Calculated properties

trigonal TaMo₂CrN₄ in P3m1 / PBEsol (remark: doubtful: a missing or small moment may come from starting with too little spin, or none) / DOS within ~0.4 eV of EF: 0.428 states/eV per atom
orthorhombic LaSbTe in Cmme, Pb(Sb), (110) biaxial strain ε∥ = +0.8% (ordered-cell indexing), 1 of 8 sublattice sites / PBE (remark: doubtful) / DOS within ~0.4 eV of EF: 0.264 states/eV per atom
filled skutterudite LaFe₄P₁₂, Ru(Fe), 12.5% Ru doping / PBEsol / DOS within ~0.4 eV of EF: 0.272 states/eV per atom
orthorhombic YCd₄SbS₃O in Pmmm / PBE / DOS within ~0.4 eV of EF: 0.152 states/eV per atom
monoclinic Ta₅NbN₆ in Pm, neutral Nb(Ta) (site 4 of 5), 24-atom supercell / PBEsol / DOS within ~0.4 eV of EF: 0.116 states/eV per atom
rhombohedral Al₄HfZrC₅ in R3m, neutral V(Al) (site 4 of 4), 33-atom supercell / r2SCAN (remark: doubtful) / DOS within ~0.4 eV of EF: 0.278 states/eV per atom
trigonal In₃AsSb₂ in P3m1, neutral In(As), 24-atom supercell / revPBE / DOS within ~0.4 eV of EF: 0.237 states/eV per atom
trigonal Hf₃CN₂ in P3̄m1, neutral V(N), 24-atom supercell / PBEsol / DOS within ~0.4 eV of EF: 0.271 states/eV per atom
orthorhombic Ti₈CN₃ in C222 / SCAN / DOS within ~0.4 eV of EF: 0.462 states/eV per atom
monoclinic ZrTi₃Si₄ in Pm, Hf(Zr), 1/4 substitution / LAK / DOS within ~0.4 eV of EF: 0.320 states/eV per atom
hexagonal Sr₂PtAgAs₂ in P6̄m2, neutral Pt(Ag), 24-atom supercell / PBEsol (remark: doubtful: the average over energy may be far from the value at the Fermi level itself, and can even change the other way) / DOS within ~0.4 eV of EF: 0.389 states/eV per atom
monoclinic Nb₈As₃P₅ in Cm, neutral P(Nb) (site 7 of 8), 32-atom supercell / PBEsol / DOS within ~0.4 eV of EF: 0.367 states/eV per atom